At the HSE level, CaTiF6 (Fm-3m) shows a computed smallest valence-to-conduction band gap at the same k-point of 7.075 eV.

According to GGA-PBEsol, a (101̄0) slab of Mg-Y compound Mg₅Y (R32) (8.0 Å thin film) has a vacuum work function of 3.32 eV.

According to WC, the Co-Pt-Pd compound CoPt₂Pd (R3̄m) has a net spin moment of 0.73 μB per atom.

According to GGA-PBEsol, a (100) slab of Co-Pt-Ni compound Co₄PtNi₈ (C2/m) (7.8 Å thin film) has a specific surface energy of 2.81 J m⁻².